DFT results

At the r²SCAN level, a neutral Ca-on-Y antisite in Ca3 Pt4 Y1 [I4/mmm, no. 139] (32-atom cell) shows a mean outward shift of the defect site's first shell of neighbours of 0.083 Å and a largest shift of a host atom of 0.084 Å.
According to r²SCAN, a neutral Sr vacancy (next to 2 Pd and 4 Zn) in Sr4PdZn3 [Pmm2] (32-atom cell) has a mean outward shift of the defect site's first shell of neighbours of 0.041 Å and a largest shift of a host atom of 0.261 Å.
At the r²SCAN level, a neutral vacancy on the Zn sublattice (site 2 of 2) in Ag12 Al1 Zn3 [P4/mmm, no. 123] (32-atom cell) shows a mean outward shift of the defect site's first shell of neighbours of -0.018 Å and a largest shift of a host atom of 0.063 Å.
According to r²SCAN, a neutral Sn vacancy (8-fold site) in Co5Ga3Sn2 [P21/m] (40-atom cell) has a mean outward shift of the defect site's first shell of neighbours of -0.184 Å and a largest shift of a host atom of 0.297 Å.
According to r²SCAN, a neutral vacancy on the Sc sublattice (site 2 of 4) in O1 Sc3 Zr1 [Cm, no. 8] (30-atom cell) has a mean outward shift of the defect site's first shell of neighbours of 0.164 Å and a largest shift of a host atom of 0.175 Å.
According to r²SCAN, a neutral vacancy on the C sublattice (site 1 of 5) in C5 Ti3 W1 Zr1 [R3m, no. 160] (40-atom cell) has a mean outward shift of the defect site's first shell of neighbours of 0.090 Å and a largest shift of a host atom of 0.108 Å.
According to r2SCAN+D3(BJ), a neutral vacancy on the S sublattice (site 2 of 3) in Nb1 S3 Te1 W1 [Pm, no. 6] (36-atom cell) has a mean outward shift of the defect site's first shell of neighbours of 0.163 Å and a largest shift of a host atom of 0.302 Å.
According to r²SCAN, a neutral Cu-on-Nb antisite in Co3 Cu1 Nb2 [R$\bar{3}$m, no. 166] (24-atom cell) has a mean outward shift of the defect site's first shell of neighbours of -0.036 Å and a largest shift of a host atom of 0.144 Å.
At the r2SCAN+D3(BJ) level, a neutral vacancy on the In sublattice (site 4 of 4) in In4 S1 Se3 [R3m, no. 160] (32-atom cell) shows a mean outward shift of the defect site's first shell of neighbours of -0.339 Å and a largest shift of a host atom of 1.603 Å.
According to GGA-PBEsol, a neutral vacancy on the Pu sublattice in AuCu3-type PuAl$_3$ (32-atom cell) (remark: not the ground state) has a mean outward shift of the defect site's first shell of neighbours of -0.085 Å and a largest shift of a host atom of 0.085 Å.
At the GGA-PBEsol level, a neutral Ge-on-Te antisite in Ge1 Te1 U1 [I4/mmm, no. 139] (30-atom cell) shows a mean outward shift of the defect site's first shell of neighbours of -0.035 Å and a largest shift of a host atom of 0.039 Å.
According to r²SCAN, a neutral vacancy on the Si sublattice (site 7 of 7) in C3 Ge4 Si7 [Cm, no. 8] (42-atom cell) (remark: doubtful: the result may have an error that comes from the set-up or the analysis) has a mean outward shift of the defect site's first shell of neighbours of 0.383 Å.
According to r²SCAN, a neutral Te-on-Cu antisite (site 2 of 3) in Cu6 Nb1 Te8 W1 [P$\bar{4}$m2, no. 115] (32-atom cell) has a mean outward shift of the defect site's first shell of neighbours of 0.542 Å and a largest shift of a host atom of 0.544 Å.
At the r²SCAN level, a neutral vacancy on the Ga sublattice (site 2 of 2) in Ga2 Hg1 S2 Se2 [C2, no. 5] (35-atom cell) shows a mean outward shift of the defect site's first shell of neighbours of -0.461 Å and a largest shift of a host atom of 0.928 Å.
At the GGA-PBEsol level, a neutral vacancy on the O sublattice (next to 2 Nb) in Nb1 O5 Ta1 [Pm, no. 6] (28-atom cell) shows a mean outward shift of the defect site's first shell of neighbours of 0.092 Å and a largest shift of a host atom of 0.244 Å.
At the r²SCAN level, a neutral Sn-on-Si antisite (site 2 of 2) in Ge3 Si2 Sn1 [P2$_1$, no. 4] (24-atom cell) shows a mean outward shift of the defect site's first shell of neighbours of 0.154 Å and a largest shift of a host atom of 0.203 Å.
At the r2SCAN+D3(BJ) level, a neutral vacancy on the S sublattice (site 3 of 4) in Nb2 S8 Ta1 W1 [P$\bar{6}$m2, no. 187] (48-atom cell) shows a mean outward shift of the defect site's first shell of neighbours of 0.144 Å and a largest shift of a host atom of 0.392 Å.
According to r²SCAN, a neutral vacancy on the Ca sublattice (site 2 of 2) in Ca4 H14 Mg3 [P31m, no. 157] (63-atom cell) has a mean outward shift of the defect site's first shell of neighbours of 0.175 Å and a largest shift of a host atom of 0.321 Å.
At the r²SCAN level, a neutral vacancy on the vanadium sublattice (next to 4 Ru and 4 V) in Ru1 Ta1 V2 [F$\bar{4}$3m, no. 216] (32-atom cell) shows a mean outward shift of the defect site's first shell of neighbours of 0.001 Å and a largest shift of a host atom of 0.047 Å.
At the r²SCAN level, a neutral Al vacancy (next to 6 Al, 2 Pt, 2 Rh and 4 Ru) in RuRhPtAl3 [Amm2] (24-atom cell) shows a mean outward shift of the defect site's first shell of neighbours of -0.013 Å and a largest shift of a host atom of 0.061 Å.
At the r²SCAN level, a neutral W-on-Ru antisite (site 2 of 2) in Ru6 V1 W1 [P$\bar{6}$m2, no. 187] (24-atom cell) shows a mean outward shift of the defect site's first shell of neighbours of 0.037 Å and a largest shift of a host atom of 0.251 Å.
According to r²SCAN, a neutral vacancy on the S sublattice (site 1 of 3) in Cd4 Hg2 S5 Te1 [C222, no. 21] (24-atom cell) has a mean outward shift of the defect site's first shell of neighbours of -0.057 Å and a largest shift of a host atom of 1.165 Å.
According to r²SCAN, a neutral vacancy on the Sr sublattice in Ca1 Sn4 Sr2 Zn3 [P$\bar{4}$m2, no. 115] (30-atom cell) has a mean outward shift of the defect site's first shell of neighbours of -0.015 Å and a largest shift of a host atom of 0.156 Å.
According to r²SCAN, a neutral vacancy on the O sublattice (next to 2 Fe) in Fe3 Li1 O12 Sr4 [Im$\bar{3}$m, no. 229] (40-atom cell) has a mean outward shift of the defect site's first shell of neighbours of 0.097 Å and a largest shift of a host atom of 0.230 Å.
According to r²SCAN, a neutral vacancy on the Cu sublattice (site 2 of 3) in Cu3 Si1 [C2/m, no. 12] (32-atom cell) has a mean outward shift of the defect site's first shell of neighbours of -0.031 Å and a largest shift of a host atom of 0.047 Å.
At the r²SCAN level, a neutral vacancy on the Ga sublattice (site 3 of 3) in As7 Ga3 In4 [P1, no. 1] (28-atom cell) shows a mean outward shift of the defect site's first shell of neighbours of -0.164 Å and a largest shift of a host atom of 0.338 Å.
According to GGA-PBEsol, a neutral Si-on-Ge antisite (3-fold site) in Ge2 Pd3 Pt3 Si1 [P3, no. 143] (27-atom cell) has a mean outward shift of the defect site's first shell of neighbours of -0.070 Å and a largest shift of a host atom of 0.095 Å.
According to r²SCAN, a neutral vacancy on the Cl sublattice in Cl6 Cs2 Ti1 Tl1 [R$\bar{3}$, no. 148] (30-atom cell) has a mean outward shift of the defect site's first shell of neighbours of -0.014 Å and a largest shift of a host atom of 1.672 Å.
At the r²SCAN level, a neutral vacancy on the Ni sublattice in Ga1 Ni1 Sc2 [P4/mmm, no. 123] (32-atom cell) shows a mean outward shift of the defect site's first shell of neighbours of -0.023 Å and a largest shift of a host atom of 0.076 Å.
According to r²SCAN, a neutral vacancy on the Zr sublattice (3-fold site) in As1 P1 Sb2 Zr4 [P$\bar{3}$m1, no. 164] (32-atom cell) has a mean outward shift of the defect site's first shell of neighbours of -0.018 Å and a largest shift of a host atom of 0.065 Å.
At the r²SCAN level, a neutral Zn-on-Bi antisite in Bi2 O6 Zn1 [P$\bar{3}$1m, no. 162] (27-atom cell) shows a mean outward shift of the defect site's first shell of neighbours of -0.063 Å and a largest shift of a host atom of 0.138 Å.
At the GGA-PBEsol level, a neutral Zr-on-Hf antisite in HfZr [P-6m2] (under +3% of biaxial strain in the (0001) plane, 36-atom cell) shows a mean outward shift of the defect site's first shell of neighbours of 0.010 Å and a largest shift of a host atom of 0.012 Å.